DFT results

formula; symmetry; system; method; average DOS within approximately ±0.4 eV of the Fermi level [states/eV per atom]
hexagonal Nb3S4; P63/m; -; optB88-vdW; 0.448
triclinic V4AlGa5; P1; -; LDA; 0.530
orthorhombic Ca2NbPt3Ge4; C222; In on the Ge site (InGe) (site 3 of 3), 1 of 12 replaced; HISS; 0.344
trigonal Zr3Ta3Al2C4; P3m1; neutral Zr vacancy defect (VZr) (site 3 of 3), periodic cell with 36 atoms; GGA-PBEsol; 0.311